## surface-hydroxylated (0001) α-Al₂O₃ (areal density of bridging OH = 15.3 nm⁻²), F atom (bonded to Nb; accepting an H bond from O; one of 5 alike) of intact adsorbed NbF5, adsorbed at an areal density of 0.73/nm²
HSE06 ΔSCF on r²SCAN+rVV10 geometries results
remark: its lab check passed, but had no case like this; a bond of the surface opens; less sure, as electrons probably drifted into a level that the hole pulls down
fluorine 1s ionisation energy referred to the adsorbate-free surface's vacuum level after calibration against a single measured line: 690.09 eV